Computed values

With r2SCAN on HSE06 geometries, we obtain for Sn on Si's site next to Sn on Si's site in α-quartz SiO2 (P3221) (charge -1, spin 1/2, about C1 symmetry, nucleus: O with 2 Sn at 1.97 to 2.03 Å, with the most spin) (remark: a lower, rearranged state exists) a quadrupole coupling eQVzz/h of ¹⁷O of 5.72 MHz and a net spin on the atom (in its Voronoi cell) of 0.344 electrons.
With HSE06, we obtain for the Ba_Hf-W_Hf associate in monoclinic HfO₂ (charge +1, spin 1/2, about C1 symmetry, nucleus: W with 7 O at 1.79 to 2.25 Å, part of the defect, 4.68 Å from the atom with the most spin) (remark: transition-metal guests' couplings missed their lab check; a lower, rearranged state exists; the PAW potential made test molecules' isotropic parts too large; the isotropic part lacks core polarization; in a test radical the isotropic part was over 25% off the all-electron value) a principal ¹⁸³W hyperfine value (smallest in size) of -0.13 MHz, a principal ¹⁸³W hyperfine value (middle in size) of -0.22 MHz and a principal ¹⁸³W hyperfine value (largest in size) of -0.26 MHz.